DFT results

1. amorphous InGaZnO4, O atom (neighbours Ga at 1.86 Å (which has 4 O), Zn at 1.91 Å (4 O), Zn at 1.97 Å (4 O); 2.43 Å from the defect) at interstitial H (charge 0; as H on metal; nearest metals Zn at 1.8 Å, Zn at 2.7 Å, Ga at 3.0 Å, Ga at 3.3 Å and Ga at 3.3 Å): r2SCAN (remark: a learned potential made the glass; this form is never the stable one in HSE06) net s spin on the atom (in its PAW sphere) 0.007 electrons, net p spin on the atom (in its PAW sphere) 0.097 electrons